Simulation summary

GaP [F-43m], interstitial Zn at the P core of the 30° Shockley partial, Burgers vector 1/6⟨112⟩, line along ⟨110⟩, glide plane (111), core structure: glide set, with its core atoms paired along the line, one defect per 15.4 Å of line
functional: r2SCAN
distance from Zn to its nearest atom (in the bulk, charge +2): 2.40 Å
Löwdin charge of Zn (in the bulk, charge +2): 1.44 e